Computed values

With harmonic transition-state theory on rev-vdW-DF2, we obtain for the reaction CH3C(O)2CHC(C)O* → CH3C(O)2CHCO* + C* on Ir(100) (remark: this method missed its lab check on barriers) a lg(k_fwd/s⁻¹) at 200 °C of 3.1, a lg(k_fwd/s⁻¹) at 300 °C of 4.9, a lg(k_fwd/s⁻¹) at 400 °C of 6.3 and a log10(k_rev/s⁻¹) at 300 °C, per site at unit coverages of -1.1.